DFT results

monoclinic Zr$_{2}$In in C2/m | r²SCAN | average imaginary part of the interband relative permittivity (800–2500 nm) 35
tetragonal Zr$_{2}$NiPdCu$_{2}$Ga$_{2}$ in P$\bar{4}$m2 | r²SCAN | average imaginary part of the interband relative permittivity (800–2500 nm) 29
orthorhombic YbMgGe in Pnma | r²SCAN | average imaginary part of the interband relative permittivity (800–2500 nm) 15
monoclinic Sc$_{6}$Ge$_{2}$AsS$_{3}$ in C2/m | r²SCAN | average imaginary part of the interband relative permittivity (800–2500 nm) 9.8
tetragonal PdAgAl$_{2}$ in P4/mmm | r²SCAN | average imaginary part of the interband relative permittivity (800–2500 nm) 7.2
Ca2IrPtSn4 in Amm2 | r²SCAN | average imaginary part of the interband relative permittivity (800–2500 nm) 24
MoNiB in P21/m | r²SCAN | average imaginary part of the interband relative permittivity (800–2500 nm) 45
orthorhombic TiPt$_{4}$Al$_{3}$ in Pmma | r²SCAN | average imaginary part of the interband relative permittivity (800–2500 nm) 43
orthorhombic TaNi$_{2}$B$_{4}$ in Immm | r²SCAN | average imaginary part of the interband relative permittivity (800–2500 nm) 23
tetragonal HfRu$_{5}$Ga$_{4}$ in P4/mmm | r²SCAN | average imaginary part of the interband relative permittivity (800–2500 nm) 16
orthorhombic Cu$_{2}$Au$_{5}$Si in Cmcm | r²SCAN | average imaginary part of the interband relative permittivity (800–2500 nm) 55
SrRu2P2 in I4/mmm | r²SCAN | average imaginary part of the interband relative permittivity (800–2500 nm) 11
tetragonal ZrInAl in I4$_{1}$/amd | r²SCAN | average imaginary part of the interband relative permittivity (800–2500 nm) 33
TiMo2Sn in Ama2 | r²SCAN | average imaginary part of the interband relative permittivity (800–2500 nm) 51
orthorhombic Hf$_{6}$MnRu$_{5}$ in Immm | r²SCAN | average imaginary part of the interband relative permittivity (800–2500 nm) 14
tetragonal Sc$_{4}$PS$_{4}$ in I4/m | r²SCAN | average imaginary part of the interband relative permittivity (800–2500 nm) 2.2
Sc3GaO in P63/mmc | r²SCAN | average imaginary part of the interband relative permittivity (800–2500 nm) 24
Cr3Mn in P4/mmm | r²SCAN | average imaginary part of the interband relative permittivity (800–2500 nm) 20
tetragonal Ce$_{2}$MgNi$_{2}$ in P4/mbm | r²SCAN | average imaginary part of the interband relative permittivity (800–2500 nm) 44
monoclinic LaIrSi in P2$_{1}$/c | r²SCAN | average imaginary part of the interband relative permittivity (800–2500 nm) 24
Lu7Te in Cmcm | r²SCAN | average imaginary part of the interband relative permittivity (800–2500 nm) 25
cubic YAu$_{3}$ in Fm$\bar{3}$m | r²SCAN | average imaginary part of the interband relative permittivity (800–2500 nm) 45
Y2RhGe2 in C2/m | r²SCAN | average imaginary part of the interband relative permittivity (800–2500 nm) 26
tetragonal Mn$_{4}$Co$_{3}$Rh in I4/mmm | r²SCAN | average imaginary part of the interband relative permittivity (800–2500 nm) 23
tetragonal V$_{2}$Ir$_{2}$Pd in P4/mbm | r²SCAN | average imaginary part of the interband relative permittivity (800–2500 nm) 47
tetragonal CaNb$_{2}$Ga$_{4}$ in I4/mmm | r²SCAN | average imaginary part of the interband relative permittivity (800–2500 nm) 30
orthorhombic ZrPdCu$_{2}$ in Cmcm | r²SCAN | average imaginary part of the interband relative permittivity (800–2500 nm) 25
Sc3NbPt12 in P4/mmm | r²SCAN | average imaginary part of the interband relative permittivity (800–2500 nm) 28
hexagonal Hf$_{3}$PtCu$_{2}$Zn$_{3}$ in P$\bar{6}$2m | r²SCAN | average imaginary part of the interband relative permittivity (800–2500 nm) 32
orthorhombic BaSr$_{2}$Ge$_{4}$ in Immm | r²SCAN | average imaginary part of the interband relative permittivity (800–2500 nm) 14
orthorhombic Co$_{2}$NiRh in Pmma | r²SCAN | average imaginary part of the interband relative permittivity (800–2500 nm) 49
monoclinic Cu$_{2}$Au$_{7}$Al$_{2}$ in C2/m | r²SCAN | average imaginary part of the interband relative permittivity (800–2500 nm) 42